Calculated properties

C22H34N2Ni2O20 (P-1, triclinic) by r²SCAN+rVV10 -> Pugh's ductility index (B/G) 2.43, speed of sound (longitudinal) 5.06 km/s, transverse sound velocity 2.61 km/s, mean sound velocity v_m 2.92 km/s, Debye temp. 425 K, minimum lattice contribution to the thermal conductivity 1.4 W/mK
Al4Mg3Ge2 (P-62m, hexagonal) by r2SCAN (remark: metallic, and in good metals electrons carry most of the heat) -> Pugh's ductility index (B/G) 2.98, speed of sound (longitudinal) 5.57 km/s, transverse sound velocity 2.68 km/s, mean sound velocity v_m 3.01 km/s, Debye temp. 339 K, minimum lattice contribution to the thermal conductivity 0.87 W/mK
Ni6SbTe2 (I4mm, tetragonal) by r2SCAN (remark: metallic, and in good metals electrons carry most of the heat) -> Pugh's ductility index (B/G) 2.55, speed of sound (longitudinal) 4.53 km/s, transverse sound velocity 2.30 km/s, mean sound velocity v_m 2.58 km/s, Debye temp. 310 K, minimum lattice contribution to the thermal conductivity 0.83 W/mK
CdCaCs2P2 (P-4m2, tetragonal) by r²SCAN+rVV10 -> Pugh's ductility index (B/G) 1.68, speed of sound (longitudinal) 3.42 km/s, transverse sound velocity 1.97 km/s, mean sound velocity v_m 2.19 km/s, Debye temp. 208 K, minimum lattice contribution to the thermal conductivity 0.42 W/mK